Formula & Space group & System & Functional & Remark & Result \\
\hline
orthorhombic WAl3N2 & Imm2 & - & PET-MAD-S 1.6 (machine-learned potential) & doubtful: it relaxed to a cell whose proportions differ from the given one's by over 8%; without LO-TO splitting & highest zone-center phonon 708 cm-1 \\
Cs2PbSnCl6 & P4/mmm & - & DFT (PBEsol) & - & formation energy -1.51 eV/atom \\
tetragonal CaAu2O4 & I4_1/a & - & PW91 & - & formation energy -1.19 eV/atom \\
Bi2Al2As3Br3 & - & nanosheet & r²SCAN+rVV10 & doubtful & electron affinity 4.16 eV \\